DFT results

Task: estimate the optB86b-vdW on r²SCAN geometries result for Cd impurity in hexagonal tantalum nitride (TaN) (P-6m2) (chemical potentials bounded by the elemental phases or spontaneous vacancy formation, competing compounds not considered) (remark: the same calculation in r2SCAN missed its lab check; a structure wasn't relaxed in its final electronic state; may not be converged with the cell's size; this route is in doubt).
Answer: activation energy for N-vacancy-mediated diffusion at equilibrium under Ta-rich conditions, referenced to the most stable site 10.48 eV and equilibrium activation energy for diffusion by the N vacancy mechanism, relative to its most stable site (N-rich limit) 18.48 eV